When trigonal Ga4NP2Sb(11-20) [P3m1, #156] (t_film = 5.7 Å) is calculated with SOGGA (remark: doubtful: it includes the strain energy of another functional's geometry), the surface energy is 0.46 J/m².
When orthorhombic IrSbS(1 0 0) [Pca2_1, #29] (t_film = 12.1 Å) is calculated with r2SCAN meta-GGA, the CBM depth below vacuum is 4.71 eV.
When tetragonal CaHf2Ir2 [I4/mmm, #139] is calculated with DFT (PBEsol), the lowest ω_opt(Γ) (< 0 if imaginary) is 106.1 1/cm.
We ran HSE06 hybrid DFT on rhombohedral KTlCl2 [R3m, #160] and found that its calculated VBM–CBM gap is 4.87 eV.
When tetragonal PuSF [P4/nmm, #129] is calculated with PBEsol+U, the net magnetization is 1.67 μB/atom.
When MnSc2FeO6 [R-3] is calculated with LAK (remark: not the ground state), the net magnetization is 0.70 μB/atom.
When a sheet of ZrS2I2 [C2/m] (1 layer) is calculated with MACE-MPA-0+D3(BJ) (machine-learned potential), the cleavage energy Ecl is 0.25 J/m².
We ran r2SCAN+D3(BJ) on neutral interstitial H in trigonal Hf2TiSnS8 [P3m1, #156] (36-atom simulation cell, with respect to the elemental phases) and found that its formation energy E_f is 0.94 eV.
We ran r2SCAN meta-GGA on Ni substituting for Ir (site 2 of 3) in tetragonal CrIr5 [P4/mmm, #123] (1 out of 45) and found that its substitution energy E_sub is 0.01 eV.
When Ti2NbP [Cmcm] is calculated with PBEsol+DMFT, the calculated VBM–CBM gap is 0.00 eV.
When TiWNi2Si2 [P21/m] is calculated with optB86b-vdW, the DOS within ~0.4 eV of EF is 0.626 states/eV per atom.
When a neutral missing vanadium atom in rhombohedral Hf2Nb2VC5 [R-3m, #166] (40-atom host supercell) is calculated with r2SCAN meta-GGA, the DOS within ~0.4 eV of EF is 0.257 states/eV per atom.
We ran vdW-DF2 on hexagonal Co2PdNi(11-20) [P-6m2, #187] (t_film = 7.7 Å) and found that its electron work function is 4.57 eV.
We ran HSE06 hybrid DFT on Ca substituting for Mg (site 1 of 2) in triclinic magnesium disulfate [P-1, #2] (1 out of 4) and found that its a-axis lattice constant is 5.018 Å, its b lattice parameter is 7.134 Å, its unit cell dimension c is 8.461 Å, its avg. dopant–NN distance (6 neighbors) is 2.313 Å and its relative change in volume per atom is 5.303 %.
When Hf3Zr3CoIn2 [P-62m] is calculated with WC (remark: doubtful: it includes the strain energy of another functional's geometry), the formation energy per atom is -0.24 eV per atom.
When ZrPd3Hg4 [I4/mmm] is calculated with DFT (PBEsol), the mean atomic volume is 18.3 Å^3/atom.